Calculated properties

Within LAK on r²SCAN geometries, an O atom (bonded to 2 Ga and 1 Zn; 2.64 Å from the defect) at interstitial H (charge +1; as a hydroxyl; nearest metals Zn at 2.4 Å, Ga at 2.4 Å, Zn at 2.4 Å, Ga at 2.6 Å and Zn at 3.0 Å) in amorphous Ga-Zn-O with Ga:Zn = 1:1 (remark: such values missed their lab check; a learned potential made the glass) is found to have a NQCC C_Q for ¹⁷O of 4.72 MHz.
Within PBEsol on r²SCAN geometries, interstitial Mg in HfN [Fm-3m] (remark: not checked against measurements) is found to have an E_sol(Mg) vs. bulk Mg of 9.78 eV.
Within RPBE on rescaled r²SCAN geometries, interstitial He in Ti [P63/mmc] (most stable site, He taken from He gas) (remark: not checked against measurements) is found to have a solution energy without ZPE correction of 2.99 eV and an E_sol incl. r2SCAN ZPE of 3.09 eV.
An N atom (in Cl3H2NW; bonded to 2 H and W) of the adsorbed product of the step O-WCl4* + NH3 → O-WCl3(NH2)* + HCl (earlier: WCl5 binds at O-H and loses Cl as HCl) on α-cristobalite SiO2(101) with 4.9 single silanols per nm² (coverage 0.61 per nm²) was studied in r²SCAN ΔSCF on r²SCAN+rVV10 geometries (remark: not checked against measurements; the product may have lower forms), where its XPS chemical shift of N 1s vs. N bonded to 3 H in NH3(g) equals -1.14 eV, its initial-state part of BE(N 1s) − BE(1s of N bonded to 3 H in NH3 gas) equals 1.56 eV and its screening term in ΔEB(N 1s) relative to N bound to 3 H in NH3(g) equals -2.70 eV.
Within ωB97X-D3(BJ), the reactant complex of the gas-phase ligand exchange Hf(N(CH3)2)4 + AlH(CH3)2 → HfH(N(CH3)2)3 + Al(N(CH3)2)(CH3)2 (in the singlet electronic state) is found to have a ΔS(298 K, 1 bar) relative to separated reactants of -225.3 J/(mol K), a length of the additional Hf-C bond between the two reactants of 2.73 Å, a Hf–C Mayer BO (additional inter-reactant bond) of 0.26 and a sum of Hirshfeld atomic charges Σq over the fragment from reactant 1 of 0.16 e.
(CH3)3CNH2 on Me-amd-precovered Ir(111) (2.5 Me-amd/nm²) (1.61 nm² cell, Me-amd: N,N'-dimethylacetamidinate) was studied in optB88-vdW//rev-vdW-DF2 (remark: the same calculation in rev-vdW-DF2 missed its lab check on clean surfaces; the clean surface's cell may differ in width), where its ΔΔE_ads vs. clean surface (positive = weaker binding) equals 0.46 eV.
Zn-site Li next to a Zn-on-Ga antisite defect in indium gallium zinc oxide (InGaZnO4) [P2/m] (Ga and Zn ordered in rows, charge +1, spin 3/2, about C1 symmetry, nucleus: O with 1 Ga at 1.91 Å, 1 Li at 1.97 Å and 1 Zn at 2.03 Å, with the most spin) was studied in HSE06, where its ¹⁷O Fermi contact term equals -16.8 MHz, its A_dip(¹⁷O) (A∥ = A_iso + 2A_dip) equals -42.0 MHz, its CQ(¹⁷O) equals -13.7 MHz, its electric field gradient asymmetry parameter equals 0.35, its ∫(ρ↑ − ρ↓) dV over the atom's Voronoi cell equals 0.835 electrons and its local s-channel spin population (PAW-sphere projection) equals 0.012 electrons.
As on Ge's site next to N on O's site in rutile GeO2 [P42/mnm] (charge +1, spin 1/2, about Cs symmetry, nucleus: Ge with 5 O at 1.85 to 1.94 Å and 1 N at 1.93 Å, 1.93 Å from the atom with the most spin) was studied in r²SCAN on HSE06 geometries, where its nuclear quadrupole coupling constant CQ of ⁷³Ge equals 30.8 MHz and its ∫(ρ↑ − ρ↓) dV over the atom's Voronoi cell equals -0.008 electrons.
H elimination from cyclo[CH2CH2CHCHCH]* on Rh(100) to give CpH* + H* was studied in rev-vdW-DF2, where its length of the breaking C-H bond in the transition state equals 1.40 Å, its magnitude of the imaginary frequency at the transition state in the rigid-slab approximation equals 590 cm⁻¹, its Bader charge on the adsorbate in the transition state (net) equals -0.13 e and its ZPE(TS) − ZPE(reactant state) equals -0.13 eV.
aqueous Si-O scission with OH⁻ as the etching species (Si(OSiH3)(OH)2-OSiH3 cluster for SiO2) (extra explicit waters: 4, etchant: 1 M, mechanism: associative) was studied in LC-ωPBE-D3(BJ)/SMD//B3LYP-D4 (remark: this method missed its lab check), where its Gibbs free energy barrier at 25 °C (largest rise from the reactants or any preceding minimum) equals 69.9 kJ mol⁻¹ and its per-bond log10 TST rate (rate in s⁻¹) for 1 M etchant at T = 25 °C equals 0.6.
An O atom (bonded to 2 Hf at 1.92 to 2.12 Å and 1 Mg at 1.95 Å; bonded to the added Mg; 3.4 Å into the monoclinic HfO2(001) from the electrode's outer plane) at Mg on Hf's site (2.9 Å into the monoclinic HfO2(001) from the electrode's outer plane) in a stack of m-HfO2(001) between two Ti3AlC(001) contacts was studied in r²SCAN ΔSCF (remark: atoms' shifts narrowly missed their lab check; one small model of the interface; the stack's own moments are left out; the oxide's binding energies are probably too high), where its O 1s BE (vs. EF, calibrated to one measured line) equals 531.06 eV.
the cleavage of the Sc–N bond by H3PO4 in water for the ScCl2(H2O)-NHSc(OH)2(H2O) cluster model of ScN (pathway with the entering group first bound to the metal, at 1 M etchant with 3 more explicit waters) was studied in r²SCAN-D4/SMD//B3LYP-D4 (remark: this method missed its lab check; includes the metal's uptake of water; the metal may hold too few waters; forms with a further bridge, which can be much lower, were left out), where its Gibbs energy change ΔG for forming the prereaction complex from the separated reactants at 25 °C equals -117.3 kJ mol⁻¹, its Gibbs free energy of the first transition state (Sc-O bond formation) relative to the separated reactants at 25 °C equals -104.1 kJ mol⁻¹, its Gibbs energy with respect to the infinitely separated reactants of the intermediate with the bond intact and a new group other than water coordinated to the metal at 25 °C equals -148.0 kJ mol⁻¹ and its G(product complex) − G(separated reactants) at 25 °C equals -202.6 kJ mol⁻¹.
Hf(NMe2)4 adsorbed on InP(100)-(2×2), ending in P dimers with one H each (coverage 0.72 per nm², intact) was studied in RPBE-D3//r²SCAN+rVV10 (remark: not checked against measurements), where its binding energy to the surface (negative if bound) equals -0.93 eV.
Au diffusion by exchange with a vacancy in platinum dialuminide (PtAl2) [Fm-3m] (substitutional on the Al site, paired with V_Al) was studied in PBEsol on r²SCAN geometries (remark: the same calculation in r2SCAN missed its lab check; an upper bound), where its extrinsic diffusion activation energy (fixed vacancy concentration) equals 0.81 eV.
ruthenium monosilicide (RuSi) [Pm-3m] (relaxed [100] tensile loading at a fixed hydrostatic pressure of 8 GPa, with the pressurized crystal as the stress and strain reference) was studied in r²SCAN (remark: past the first instability in r2SCAN), where its H(ε = 10%) − H(ε = 0) in tension equals 145.3 meV per atom, its H(ε = 10.9%) − H(ε = 0) in tension equals 165.7 meV per atom, its H(ε = 12.5%) − H(ε = 0) in tension equals 201.7 meV per atom and its H(ε = 15%) − H(ε = 0) in tension equals 254.6 meV per atom.
Within RPBE//rev-vdW-DF2, the reaction C2H2* → 2 CH* on Al-terminated θ-CuAl2(001) precovered with 5.5 N per nm² (cell cross-section 1.46 nm^2) (remark: the barrier may be too high, as the path starts above the reactants' lowest state; the surface itself rearranges; the layer rearranges into a higher form than its reference, and a lower one may exist) is found to have a ΔEa,app (covered − clean), with gas-phase reference states of 0.15 eV.